## a-In–Ga–Zn–O with cation ratio In:Ga:Zn = 3:1:2, In atom (bonded to 6 O; 3.08 Å from the defect) at interstitial H (charge -1; as H on metal; nearest metals In at 1.8 Å, Ga at 2.2 Å, Zn at 2.3 Å, In at 3.1 Å and In at 3.3 Å)
r2SCAN meta-GGA results
remark: not checked against measurements; a learned potential made the glass; usually not the lowest form at this charge; without the cell's charged background, about 0.2 eV higher per unit of positive charge; with the core hole its sign may differ
initial-state chemical shift of the In 1s binding energy from its mean in the defect-free film: -0.05 eV
initial-state In 1s core-level binding energy shift relative to the same atom in the defect-free structure: 0.02 eV